DFT results

[r²SCAN on HSE06 geometries] α-quartz SiO2 [P3221], N on O's site, charge +1, spin 1, about C1 symmetry, nucleus: O with 2 Si at 1.58 to 1.64 Å, 2.69 Å from the atom with the most spin (remark: HSE06, which gave the structure, may spread the hole too far): CQ(¹⁷O) = -5.01 MHz, site spin magnetisation (Voronoi-cell integration) = 0.036 electrons